We ran DFT-HSE06 on interstitial Ta in diamond cubic Si (Fd-3m) (net spin 3 μB at charge +2 and 2 μB at charge +1) (remark: the spin is unsure; such energies were too low in their lab check) and found that its vertical emission energy if radiative (electron capture at charge +2) is 0.79 eV, its vertical photoionization energy (electron release from charge +1) is 0.95 eV, its vertical emission energy if radiative (hole capture at charge +1) is 0.19 eV and its vertical photoionization energy (hole release from charge +2) is 0.35 eV.